First-principles data

SiSH2 (Cm) by AFQMC => cohesive energy (E_coh) 3.159 eV/atom
monoclinic lutetium yttrium oxide LuYO3 (P21/m), constrained to the LaYO3 lattice by r2SCAN+D3(BJ) (remark: without LO-TO splitting) => ω_max(Γ) 555 cm-1
orthorhombic SeO2 (selenium dioxide) (Fdd2) by DFT-HSE06 => calculated band-gap energy 3.98 eV
tetragonal calcium indium gallium telluride CaInGaTe4 (I-4) by DFT-PBEsol => lowest ω_opt(Γ) (< 0 if imaginary) 51.92 cm-1